Relaxed structures from a DFT study of a regular Si-O bond near the interface of SiO2 on Si0.5Ge0.5(001) strained to Si

They can include metastable forms and reference structures, such as a clean host or a free molecule. Learned potentials proposed many of the starting structures, and made any amorphous part.

A reaction's end (FGe44H7O69Si89), relaxed in r2SCAN:
210
Lattice="10.8886 0 0 0 10.8886 0 0.5626 0.159 30.5215" pbc="T T T"
O 2.867 8.155 0.134
O 8.382 2.665 0.25
Si 4.399 4.141 0.631
Si 1.695 7.081 0.585
Si 3.939 9.317 0.623
Si 1.32 1.24 0.708
Si 9.143 9.1 0.744
Si 7.286 1.539 0.759
Si 9.451 3.779 0.838
Si 7.503 7.347 0.756
Si 2.801 5.391 1.867
Ge 5.623 8.227 1.941
Ge 5.726 2.797 2.047
Si 8.316 5.494 1.993
Ge 0.143 8.229 1.962
Si 2.815 10.876 2
Si 8.283 10.818 2.114
Ge 0.108 2.632 2.177
Ge 4.207 6.762 3.304
Ge 4.221 1.388 3.357
Si 1.535 4.083 3.396
Ge 9.716 6.79 3.426
Si 1.494 9.552 3.428
Si 7.025 4.159 3.471
Si 6.882 9.552 3.481
Ge 9.621 1.263 3.558
Si 2.88 8.175 4.741
Si 2.892 2.766 4.788
Ge 5.559 5.434 4.83
Si 8.31 8.193 4.792
Si 8.325 2.765 4.855
Ge 0.174 5.397 4.851
Ge 0.149 10.809 4.928
Ge 5.536 10.899 4.868
Ge 1.552 1.384 6.223
Ge 6.965 1.396 6.247
Si 4.197 4.086 6.236
Ge 1.572 6.819 6.214
Ge 6.978 6.826 6.221
Si 4.159 9.512 6.216
Si 9.667 4.068 6.257
Si 9.614 9.486 6.271
Si 2.873 5.426 7.642
Si 8.304 5.411 7.618
Ge 0.152 8.173 7.642
Ge 5.582 8.217 7.631
Si 2.845 10.856 7.625
Si 8.293 10.869 7.643
Ge 0.165 2.746 7.665
Ge 5.588 2.776 7.657
Ge 4.183 1.362 9.016
Ge 9.652 6.769 9.031
Si 1.516 9.534 9.045
Ge 9.638 1.353 9.064
Si 1.551 4.087 9.055
Si 6.987 4.1 9.059
Ge 4.209 6.813 9.058
Si 6.952 9.553 9.052
Si 2.892 2.752 10.447
Si 2.859 8.215 10.45
Si 8.304 8.175 10.394
Ge 5.556 10.897 10.448
Si 8.31 2.761 10.47
Ge 5.607 5.424 10.472
Ge 11.036 5.388 10.456
Ge 11.034 10.853 10.475
Ge 1.546 6.787 11.845
Si 9.608 9.487 11.81
Ge 1.565 1.371 11.86
Ge 6.917 1.411 11.872
Si 4.224 4.08 11.869
Si 9.665 4.073 11.886
Ge 7.009 6.822 11.868
Si 4.171 9.579 11.857
Ge 10.968 8.126 13.209
Ge 5.585 8.25 13.198
Si 8.234 10.815 13.159
Ge 11.074 2.743 13.273
Si 2.913 5.421 13.259
Si 8.343 5.423 13.288
Si 2.87 10.9 13.325
Ge 5.565 2.804 13.374
Ge 9.607 1.257 14.501
Ge 4.27 6.857 14.63
Si 1.464 9.454 14.558
Si 6.932 9.546 14.647
Si 1.595 4.093 14.67
Si 7.02 4.157 14.746
Ge 4.178 1.406 14.828
Ge 9.649 6.788 14.756
Si 10.938 10.731 15.861
Si 8.378 2.667 15.964
Si 2.814 8.188 15.975
Ge 11.123 5.402 16.113
Ge 5.817 5.718 16.129
Si 8.268 8.241 16.066
Ge 5.646 10.888 16.148
Si 3.023 3.002 16.232
O 1.078 0.898 16.576
Si 10.078 3.612 17.253
Si 4.017 9.624 17.343
Si 7.319 1.17 17.413
Si 4.231 4.613 17.37
Si 1.833 6.601 17.404
Si 9.435 9.758 17.355
Si 0.802 2.005 17.728
O 2.295 2.661 17.721
Ge 6.957 7.195 17.771
O 3.067 5.652 17.923
O 8.415 10.933 17.913
H 3.127 10.644 17.951
H 9.638 3.993 18.607
O 6.797 2.01 18.712
O 5.005 3.982 18.655
O 9.992 8.946 18.675
O 1.155 7.247 18.771
Si 5.356 8.566 18.897
O 11.209 1.205 19.049
Si 6.316 3.399 19.392
O 7.54 4.472 19.426
O 9.611 6.391 19.448
Si 10.616 7.667 19.45
Si 8.017 6.022 19.648
H 2.235 8.381 19.742
O 5.935 9.863 19.742
O 4.851 7.488 20.041
F 2.644 9.18 20.019
Si 10.905 1.248 20.634
O 5.851 3.088 20.892
O 11.01 8.142 20.943
O 9.309 1.189 20.981
O 0.655 2.621 21.169
O 7.775 6.328 21.24
Si 5.63 10.407 21.245
O 4.63 0.781 21.321
O 0.669 10.802 21.284
O 3.256 2.973 21.519
Si 4.599 7.652 21.641
Si 4.711 2.339 21.754
O 1.587 4.966 21.918
Si 10.917 9.45 21.9
O 7.025 10.913 21.863
O 3.074 7.224 21.971
Si 8.584 0.266 22.114
Si 1.777 3.345 22.07
O 4.962 9.176 22.068
O 9.333 9.718 22.144
O 5.549 6.657 22.486
Si 7.048 6.102 22.68
Si 2.356 6.059 22.828
O 7.025 4.539 23.133
O 5.212 2.54 23.285
O 0.777 9.157 23.29
O 8.754 0.982 23.546
O 1.517 2.814 23.571
O 3.494 5.223 23.618
O 1.388 6.701 23.943
O 7.745 6.954 23.87
Si 6.228 3.504 24.106
H 1.988 3.21 24.312
Si 0.689 8.058 24.466
O 10.053 7.714 24.789
Si 8.112 1.21 25.002
O 7.221 2.561 24.961
O 5.379 4.383 25.17
Si 3.946 5.114 25.156
Si 8.604 7.205 25.217
O 7.214 10.799 25.418
O 2.784 4.19 25.82
O 4.05 6.574 25.827
O 1.389 8.628 25.788
O 9.344 1.437 26.024
O 8.726 5.801 26.033
O 7.975 8.36 26.174
O 5.456 8.829 26.199
Si 6.901 9.552 26.415
H 2.847 10.612 26.377
O 0.787 2.679 26.663
Si 4.564 7.664 26.91
Si 2.169 9.442 26.945
Si 10.182 2.23 27.147
Si 2.063 3.557 27.12
O 9.387 3.605 27.5
Si 8.99 5.182 27.506
O 3.278 8.406 27.561
O 3.146 2.613 27.856
O 5.308 4.162 27.922
O 6.934 10.171 27.92
O 5.441 6.843 28.009
O 1.65 4.777 28.086
O 1.115 9.949 28.068
O 5.414 1.459 28.248
O 10.207 6.033 28.193
O 10.374 1.183 28.376
O 7.628 5.346 28.356
Si 4.599 2.825 28.525
Si 6.041 5.455 28.599
Si 6.182 0.233 28.993
Si 0.605 5.534 29.054
Si 11.038 10.761 29.079
O 9.923 9.745 29.687
O 1.422 6.728 29.778
H 7.762 7.279 29.848
O 5.114 10.218 29.815
O 7.268 0.913 29.971
O 4.456 3.124 30.113
O 10.932 4.469 30.122
H 2.449 2.3 30.229
O 5.755 5.396 30.202
O 0.964 0.329 30.395

A reaction's end (FGe44H7O69Si89), relaxed in r2SCAN:
210
Lattice="10.8886 0 0 0 10.8886 0 0.5626 0.159 30.5215" pbc="T T T"
O 2.862 8.166 0.13
O 8.375 2.674 0.25
Si 4.409 4.145 0.636
Si 1.69 7.092 0.586
Si 3.936 9.325 0.622
Si 1.325 1.25 0.707
Si 9.145 9.109 0.747
Si 7.286 1.546 0.769
Si 9.442 3.789 0.839
Si 7.504 7.357 0.756
Si 2.799 5.396 1.859
Ge 5.621 8.235 1.937
Si 8.311 5.504 1.996
Ge 0.142 8.238 1.968
Si 2.816 10.886 2.001
Ge 5.727 2.804 2.058
Si 8.283 10.825 2.119
Ge 0.101 2.637 2.172
Ge 4.203 6.769 3.299
Ge 4.219 1.395 3.361
Si 1.531 4.088 3.389
Ge 9.712 6.799 3.428
Si 1.492 9.564 3.428
Si 7.023 4.17 3.476
Si 6.878 9.559 3.481
Ge 9.619 1.272 3.561
Si 2.877 8.183 4.737
Si 2.886 2.774 4.786
Ge 0.172 5.403 4.848
Ge 5.554 5.444 4.829
Si 8.304 8.2 4.792
Si 8.322 2.773 4.856
Ge 0.147 10.818 4.929
Ge 5.532 10.905 4.869
Ge 1.548 1.394 6.224
Ge 6.961 1.405 6.245
Si 4.191 4.094 6.233
Ge 1.567 6.827 6.208
Ge 6.971 6.834 6.221
Si 4.153 9.518 6.215
Si 9.664 4.076 6.256
Si 9.609 9.495 6.269
Si 2.867 5.435 7.637
Si 8.298 5.417 7.616
Ge 0.147 8.178 7.637
Ge 5.574 8.224 7.631
Si 2.838 10.863 7.623
Si 8.287 10.877 7.64
Ge 0.158 2.755 7.665
Ge 5.581 2.783 7.653
Ge 4.178 1.368 9.011
Si 1.544 4.098 9.05
Ge 9.647 6.776 9.026
Si 1.506 9.541 9.042
Si 6.945 9.561 9.048
Ge 9.631 1.361 9.062
Si 6.979 4.107 9.055
Ge 4.2 6.821 9.056
Si 2.883 2.758 10.436
Si 2.85 8.224 10.447
Si 8.297 8.181 10.385
Ge 5.549 10.904 10.445
Si 8.301 2.768 10.466
Ge 5.598 5.431 10.468
Ge 11.031 5.398 10.453
Ge 11.019 10.855 10.473
Ge 1.556 1.376 11.844
Ge 1.533 6.802 11.845
Si 9.589 9.491 11.81
Ge 6.912 1.416 11.87
Si 4.212 4.085 11.859
Si 9.658 4.081 11.878
Ge 7.003 6.832 11.859
Si 4.163 9.587 11.853
Si 2.901 5.428 13.247
Ge 10.952 8.141 13.213
Ge 5.582 8.259 13.192
Si 8.215 10.813 13.167
Ge 11.061 2.739 13.258
Si 8.338 5.436 13.276
Si 2.857 10.91 13.314
Ge 5.553 2.808 13.361
Ge 9.605 1.248 14.495
Si 1.576 4.096 14.644
Ge 4.265 6.862 14.613
Si 1.449 9.477 14.557
Si 7.017 4.159 14.72
Si 6.904 9.555 14.669
Ge 4.164 1.414 14.815
Ge 9.636 6.796 14.759
Si 8.367 2.665 15.934
Si 2.794 8.182 15.943
Si 10.925 10.738 15.886
Ge 11.11 5.393 16.093
Ge 5.815 5.711 16.102
Si 8.252 8.249 16.08
Si 3.013 3.021 16.201
Ge 5.6 10.899 16.174
O 1.044 0.898 16.633
Si 10.046 3.617 17.235
Si 4.22 4.629 17.344
Si 7.298 1.192 17.401
Si 1.815 6.605 17.372
Si 3.962 9.607 17.352
Si 9.411 9.77 17.377
O 2.305 2.674 17.688
Si 0.802 2.05 17.752
Ge 6.928 7.183 17.76
O 3.089 5.702 17.876
O 8.394 10.96 17.908
H 3.046 10.556 18.045
H 9.522 4.006 18.549
O 4.983 4.002 18.643
O 6.786 2.037 18.704
O 1.098 7.306 18.658
O 9.949 8.999 18.729
Si 5.317 8.537 18.877
O 0.381 1.296 19.119
Si 6.289 3.419 19.384
O 9.582 6.425 19.421
Si 10.617 7.684 19.417
O 7.508 4.495 19.453
F 1.002 4.589 19.455
Si 8.003 6.043 19.643
O 5.933 9.808 19.745
O 4.729 7.497 20.018
H 1.186 4.864 20.341
Si 10.93 1.185 20.683
O 5.815 3.093 20.881
O 11.035 8.071 20.935
O 9.33 1.088 20.988
O 7.775 6.358 21.241
Si 5.647 10.345 21.25
O 0.711 10.695 21.23
O 4.681 0.744 21.329
O 0.638 2.483 21.413
O 3.253 2.877 21.605
Si 4.553 7.612 21.626
Si 4.741 2.297 21.774
Si 10.949 9.369 21.895
O 7.052 10.794 21.886
O 1.596 4.869 21.961
O 3.03 7.183 21.984
Si 8.607 0.182 22.134
O 4.912 9.137 22.058
Si 1.802 3.233 22.215
O 9.378 9.649 22.191
O 5.519 6.611 22.44
Si 7.034 6.101 22.664
Si 2.348 6.013 22.86
O 7.04 4.537 23.116
O 5.274 2.501 23.293
O 0.831 9.089 23.281
O 8.762 0.938 23.546
O 3.498 5.19 23.637
O 1.599 2.808 23.748
O 7.679 6.962 23.879
O 1.356 6.626 23.965
Si 6.27 3.495 24.102
H 2.093 3.24 24.455
Si 0.674 8.006 24.466
O 10.02 7.696 24.73
Si 8.143 1.203 25.006
O 7.279 2.572 24.959
O 5.408 4.368 25.163
Si 3.981 5.108 25.172
Si 8.579 7.201 25.203
O 7.228 10.812 25.442
O 4.093 6.581 25.807
O 1.347 8.556 25.808
O 2.822 4.203 25.864
O 9.389 1.429 26.011
O 8.715 5.798 26.018
O 7.983 8.363 26.173
O 5.465 8.844 26.212
H 2.807 10.564 26.311
Si 6.915 9.557 26.43
O 0.805 2.7 26.689
Si 4.578 7.669 26.91
Si 2.146 9.409 26.927
Si 10.199 2.234 27.148
Si 2.085 3.565 27.157
O 9.382 3.601 27.483
Si 8.994 5.18 27.491
O 3.274 8.394 27.544
O 3.162 2.604 27.875
O 5.318 4.165 27.922
O 6.953 10.165 27.938
O 5.447 6.844 28.011
O 1.68 4.783 28.125
O 1.111 9.943 28.053
O 5.439 1.46 28.241
O 10.225 6.027 28.157
O 10.382 1.186 28.377
O 7.639 5.354 28.351
Si 4.622 2.823 28.531
Si 6.052 5.458 28.602
Si 6.191 0.233 29
Si 0.605 5.546 29.057
Si 11.048 10.762 29.075
O 9.932 9.754 29.691
O 1.403 6.751 29.781
H 7.768 7.288 29.846
O 5.108 10.224 29.81
O 7.268 0.913 29.985
O 4.483 3.119 30.118
O 10.91 4.488 30.118
H 2.456 2.325 30.242
O 5.767 5.397 30.203
O 0.994 0.332 30.376

A reaction's end (FGe44H7O69Si89), relaxed in r2SCAN:
210
Lattice="10.8886 0 0 0 10.8886 0 0.5626 0.159 30.5215" pbc="T T T"
O 2.857 8.164 0.128
O 8.372 2.673 0.257
Si 4.395 4.146 0.64
Si 1.683 7.09 0.581
Si 3.927 9.327 0.619
Si 1.308 1.253 0.706
Si 9.138 9.106 0.75
Si 7.279 1.545 0.766
Si 9.437 3.792 0.843
Si 7.5 7.354 0.762
Si 2.797 5.403 1.865
Ge 5.619 8.241 1.936
Si 8.31 5.504 2.002
Ge 0.14 8.238 1.966
Si 2.807 10.887 1.996
Ge 5.722 2.803 2.055
Si 8.283 10.827 2.117
Ge 0.108 2.652 2.175
Ge 4.209 6.773 3.298
Ge 4.218 1.392 3.359
Si 1.537 4.097 3.399
Ge 9.717 6.798 3.431
Si 1.494 9.562 3.428
Si 7.024 4.166 3.477
Si 6.882 9.561 3.482
Ge 9.627 1.275 3.554
Si 2.888 8.188 4.736
Si 2.896 2.777 4.788
Ge 5.562 5.448 4.828
Si 8.314 8.203 4.794
Si 8.333 2.775 4.855
Ge 0.181 5.412 4.858
Ge 0.155 10.822 4.926
Ge 5.54 10.909 4.871
Ge 1.559 1.394 6.224
Ge 6.977 1.405 6.247
Si 4.206 4.097 6.234
Ge 1.587 6.835 6.213
Ge 6.983 6.834 6.221
Si 4.167 9.52 6.217
Si 9.675 4.078 6.259
Si 9.626 9.497 6.269
Si 2.889 5.441 7.639
Si 8.314 5.422 7.618
Ge 0.173 8.192 7.64
Ge 5.592 8.227 7.632
Si 2.855 10.867 7.624
Si 8.311 10.88 7.643
Ge 0.176 2.759 7.667
Ge 5.603 2.791 7.653
Ge 4.202 1.371 9.005
Si 1.57 4.101 9.049
Ge 9.677 6.779 9.017
Si 6.973 9.559 9.047
Ge 9.656 1.363 9.069
Si 7.002 4.11 9.063
Ge 4.224 6.824 9.063
Si 1.531 9.553 9.055
Si 2.917 2.767 10.434
Ge 11.053 5.399 10.448
Si 8.341 8.188 10.38
Ge 5.581 10.911 10.433
Si 8.327 2.77 10.474
Ge 5.631 5.44 10.479
Si 2.874 8.226 10.454
Ge 11.056 10.877 10.494
Ge 1.546 6.802 11.844
Si 9.621 9.506 11.815
Si 4.207 9.591 11.842
Ge 1.598 1.409 11.868
Ge 6.934 1.415 11.873
Si 4.245 4.085 11.864
Si 9.695 4.077 11.883
Ge 7.071 6.824 11.857
Si 2.915 5.422 13.236
Ge 10.971 8.143 13.219
Ge 5.662 8.277 13.157
Si 8.249 10.828 13.176
Ge 11.095 2.767 13.297
Si 8.391 5.419 13.297
Si 2.918 10.927 13.306
Ge 5.595 2.814 13.373
Ge 9.643 1.253 14.515
Ge 4.348 6.841 14.519
Si 1.498 9.495 14.515
Si 1.601 4.141 14.702
Si 6.96 9.552 14.675
Ge 4.22 1.419 14.836
Si 7.083 4.125 14.75
Ge 9.658 6.804 14.787
Si 2.945 8.232 15.808
Si 10.963 10.712 15.87
Si 8.451 2.66 16.019
Ge 5.827 5.689 16.054
Si 8.248 8.219 16.117
Si 3.017 2.994 16.223
Ge 11.168 5.494 16.188
Ge 5.704 10.919 16.185
O 1.041 0.93 16.594
Si 10.118 3.683 17.313
Si 4.268 4.582 17.308
Si 2.032 6.727 17.296
Si 4 9.669 17.294
Si 9.541 9.638 17.396
Si 7.441 1.109 17.481
O 2.319 2.653 17.724
Ge 6.821 7.173 17.747
Si 0.809 2.036 17.756
O 3.176 5.703 17.871
H 3.023 10.625 17.881
O 8.526 10.844 17.972
O 5.038 3.889 18.563
O 1.663 7.755 18.639
O 10.261 8.745 18.563
H 9.636 4.062 18.652
O 6.882 1.947 18.773
Si 5.255 8.574 18.873
O 11.224 1.226 19.073
Si 6.324 3.348 19.375
O 7.503 4.46 19.422
O 9.314 6.603 19.409
H 2.284 7.54 19.359
Si 10.739 7.415 19.484
F 0.617 5.963 19.581
Si 7.841 6.047 19.643
O 5.921 9.803 19.754
O 4.568 7.576 20.011
Si 10.901 1.191 20.652
O 5.803 3.082 20.866
O 11.094 8.063 20.933
O 9.303 1.108 20.984
O 7.606 6.327 21.239
Si 5.607 10.376 21.244
O 0.682 10.716 21.231
O 4.625 0.764 21.276
O 0.62 2.539 21.269
O 3.218 2.945 21.506
Si 4.462 7.664 21.642
Si 4.677 2.319 21.729
Si 10.922 9.369 21.863
O 7.009 10.833 21.883
O 1.524 4.892 22.035
O 2.943 7.219 21.986
Si 8.579 0.173 22.109
Si 1.757 3.279 22.134
O 4.85 9.185 22.059
O 9.332 9.627 22.089
O 5.421 6.668 22.46
Si 6.917 6.105 22.683
Si 2.286 6.031 22.882
O 6.912 4.543 23.125
O 5.172 2.494 23.264
O 0.756 9.124 23.284
O 8.765 0.872 23.549
O 1.587 2.703 23.632
O 3.477 5.241 23.641
O 7.602 6.949 23.889
O 1.337 6.675 24.012
Si 6.176 3.464 24.091
H 2.018 3.149 24.368
Si 0.61 8.042 24.47
O 9.953 7.708 24.698
O 7.221 2.531 24.891
Si 8.103 1.177 24.984
O 5.325 4.302 25.187
Si 3.924 5.094 25.176
Si 8.527 7.196 25.196
O 7.185 10.791 25.428
O 2.739 4.196 25.832
O 4.07 6.55 25.846
O 1.245 8.614 25.826
O 9.324 1.438 26.012
O 8.694 5.797 26.012
O 7.932 8.347 26.181
O 5.417 8.84 26.227
H 2.786 10.566 26.306
Si 6.871 9.549 26.43
O 0.76 2.679 26.69
Si 4.533 7.664 26.927
Si 2.103 9.428 26.929
Si 10.147 2.232 27.148
Si 2.039 3.558 27.139
O 9.348 3.608 27.489
Si 8.966 5.189 27.49
O 3.214 8.386 27.533
O 3.136 2.618 27.86
O 5.287 4.184 27.933
O 6.923 10.177 27.93
O 5.404 6.865 28.048
O 1.641 4.778 28.108
O 1.107 9.983 28.079
O 5.414 1.477 28.25
O 10.195 6.033 28.166
O 7.608 5.375 28.343
O 10.325 1.185 28.38
Si 4.589 2.839 28.53
Si 6.023 5.474 28.612
Si 6.171 0.245 28.997
Si 0.583 5.547 29.052
Si 11.011 10.777 29.086
O 9.911 9.743 29.691
O 1.396 6.744 29.778
O 5.093 10.233 29.81
H 7.769 7.28 29.852
O 7.255 0.918 29.982
O 4.448 3.132 30.12
O 10.898 4.49 30.119
H 2.441 2.298 30.216
O 5.761 5.398 30.217
O 0.924 0.356 30.406

A reaction's end (FGe44H7O69Si89), relaxed in r2SCAN:
210
Lattice="10.8886 0 0 0 10.8886 0 0.5626 0.159 30.5215" pbc="T T T"
O 2.869 8.154 0.135
O 8.381 2.665 0.252
Si 4.411 4.142 0.635
Si 1.699 7.079 0.591
Si 3.941 9.316 0.627
Si 1.329 1.234 0.708
Si 9.149 9.104 0.746
Si 7.288 1.539 0.768
Si 9.454 3.777 0.839
Si 7.509 7.348 0.759
Si 2.807 5.388 1.87
Ge 5.626 8.224 1.943
Si 8.32 5.493 1.995
Ge 0.146 8.227 1.967
Si 2.818 10.873 2.008
Ge 5.728 2.795 2.057
Si 8.284 10.817 2.121
Ge 0.106 2.621 2.177
Ge 4.209 6.761 3.309
Ge 4.222 1.385 3.365
Si 1.536 4.075 3.394
Ge 9.717 6.789 3.432
Si 1.494 9.55 3.436
Si 7.028 4.16 3.477
Si 6.882 9.549 3.487
Ge 9.62 1.261 3.567
Si 2.879 8.171 4.748
Si 2.89 2.762 4.794
Ge 5.56 5.432 4.836
Si 8.309 8.189 4.799
Si 8.323 2.763 4.862
Ge 0.175 5.39 4.852
Ge 0.147 10.805 4.936
Ge 5.534 10.894 4.875
Ge 1.55 1.381 6.231
Si 4.197 4.081 6.242
Ge 1.569 6.811 6.219
Ge 6.976 6.824 6.229
Si 4.156 9.508 6.225
Ge 6.962 1.394 6.254
Si 9.667 4.066 6.264
Si 9.611 9.482 6.281
Si 2.871 5.419 7.648
Si 8.302 5.408 7.626
Ge 0.148 8.163 7.648
Ge 5.577 8.213 7.641
Si 2.839 10.851 7.635
Ge 0.161 2.741 7.673
Ge 5.584 2.771 7.667
Si 8.287 10.866 7.651
Ge 4.178 1.356 9.026
Ge 9.646 6.766 9.044
Ge 9.632 1.348 9.073
Si 1.548 4.08 9.062
Si 6.986 4.096 9.066
Ge 4.204 6.808 9.066
Si 1.508 9.524 9.052
Si 6.944 9.552 9.062
Si 8.296 8.176 10.404
Si 2.881 2.741 10.458
Si 8.306 2.758 10.481
Ge 5.605 5.421 10.478
Ge 11.036 5.382 10.463
Si 2.853 8.208 10.46
Ge 11.017 10.835 10.481
Ge 5.545 10.891 10.464
Si 9.591 9.481 11.835
Ge 1.55 1.345 11.86
Ge 6.913 1.405 11.882
Si 4.22 4.076 11.869
Si 9.667 4.068 11.895
Ge 1.535 6.786 11.857
Ge 7 6.827 11.877
Si 4.159 9.569 11.875
Ge 10.953 8.115 13.231
Ge 5.579 8.251 13.224
Si 8.211 10.808 13.189
Ge 11.059 2.708 13.275
Si 2.909 5.418 13.258
Si 8.356 5.443 13.283
Si 2.836 10.872 13.341
Ge 5.556 2.799 13.374
Ge 9.593 1.237 14.534
Si 1.607 4.052 14.64
Ge 4.254 6.854 14.647
Si 1.426 9.438 14.606
Si 7.026 4.172 14.711
Si 6.914 9.543 14.697
Ge 4.157 1.388 14.808
Ge 9.64 6.79 14.797
Si 8.357 2.693 15.948
Si 10.905 10.717 15.931
Si 2.791 8.166 16.014
Ge 11.144 5.344 16.078
Ge 5.841 5.719 16.104
Si 8.286 8.285 16.129
Si 3.037 2.984 16.214
Ge 5.595 10.904 16.173
O 1.089 0.9 16.567
Si 10.07 3.602 17.248
Si 4.288 4.574 17.334
Si 7.257 1.241 17.4
Si 1.856 6.511 17.397
Si 3.973 9.62 17.379
Si 9.387 9.831 17.493
F 10.855 7.755 17.552
Si 0.809 2.012 17.714
O 2.299 2.673 17.707
Ge 6.943 7.191 17.773
O 8.351 0.146 17.905
O 3.131 5.606 17.89
H 3.053 10.56 18.079
H 9.657 4.022 18.599
O 6.785 2.055 18.73
O 5.035 4.016 18.665
Si 5.347 8.562 18.889
O 11.233 1.212 19.041
O 1.334 6.922 19.019
O 9.776 9.199 18.974
Si 10.601 7.775 19.265
Si 6.344 3.45 19.409
O 7.577 4.511 19.439
O 9.609 6.477 19.435
Si 8.041 6.07 19.65
O 5.965 9.84 19.738
H 1.872 6.656 19.779
O 4.739 7.539 20.038
Si 10.949 1.246 20.628
O 11.158 8.184 20.775
O 5.877 3.15 20.912
O 9.363 1.18 21.004
O 0.691 2.63 21.153
O 7.782 6.363 21.244
Si 5.679 10.409 21.233
O 4.704 0.804 21.286
O 0.752 10.806 21.256
O 3.285 2.962 21.523
Si 4.753 2.355 21.749
Si 4.591 7.679 21.651
Si 10.986 9.421 21.8
O 1.646 4.984 21.875
O 7.082 10.869 21.86
O 3.062 7.252 21.99
Si 8.646 0.216 22.107
Si 1.807 3.355 22.055
O 4.948 9.209 22.059
O 9.407 9.677 22.088
O 5.552 6.684 22.472
Si 7.056 6.129 22.679
Si 2.372 6.061 22.847
O 7.03 4.568 23.134
O 0.828 9.092 23.199
O 5.242 2.536 23.284
O 8.801 0.9 23.558
O 1.519 2.865 23.563
O 3.519 5.229 23.622
O 7.739 6.981 23.876
O 1.379 6.665 23.959
Si 6.258 3.506 24.098
H 2.001 3.242 24.307
Si 0.7 8.059 24.426
O 10.058 7.753 24.763
O 7.277 2.561 24.917
Si 8.14 1.192 24.994
O 5.399 4.364 25.174
Si 3.971 5.106 25.163
Si 8.619 7.228 25.212
O 7.213 10.809 25.432
O 1.412 8.662 25.728
O 2.8 4.189 25.821
O 4.079 6.568 25.825
O 9.362 1.429 26.026
O 8.757 5.82 26.02
O 7.99 8.372 26.181
O 5.465 8.831 26.208
Si 6.909 9.557 26.425
H 2.86 10.627 26.387
O 0.798 2.682 26.659
Si 4.569 7.665 26.914
Si 2.168 9.449 26.92
Si 10.193 2.234 27.145
Si 2.073 3.559 27.121
O 9.395 3.612 27.483
Si 9.002 5.191 27.494
O 3.266 8.401 27.538
O 3.153 2.615 27.859
O 5.311 4.168 27.923
O 6.939 10.17 27.932
O 5.434 6.848 28.024
O 1.093 9.938 28.032
O 1.657 4.779 28.085
O 5.423 1.461 28.249
O 10.216 6.035 28.194
O 7.631 5.358 28.33
O 10.386 1.193 28.38
Si 4.608 2.828 28.528
Si 6.048 5.459 28.6
Si 6.183 0.234 29.001
Si 0.611 5.532 29.057
Si 11.048 10.761 29.067
O 9.932 9.756 29.692
O 1.426 6.724 29.783
H 7.769 7.278 29.85
O 5.11 10.221 29.818
O 7.266 0.913 29.982
O 4.468 3.126 30.115
O 10.934 4.464 30.12
H 2.463 2.314 30.25
O 5.777 5.389 30.204
O 1.006 0.318 30.365
